With SOGGA, we obtain for SrZnCdF₆ (P312) a longitudinal speed of sound in a polycrystal of 4.593 km/s, a transverse speed of sound in a polycrystal of 2.186 km/s and an elastic Debye temperature of 294.7 K.
With PBEsol, we obtain for M-type YTaO₄ (uniaxially strained by +2% along [100]) an energy relative to the unstrained cell of 2.818 meV/atom and a uniaxial stress, positive in tension of 3.602 GPa.